Simulation summary

r²SCAN predicts that Sr2BiTaO6 [C2/m] has a valence-band hole effective mass at an angle of 6° to the reciprocal axis c* of 0.48 m_e and a hole effective mass perpendicular to that direction of 0.59 m_e.